Calculated properties

According to PET-OMat-S (machine-learned potential), tetragonal SnWO<sub>5</sub> (No. 107) (12 GPa) has a volume of 16.9 Å³/atom.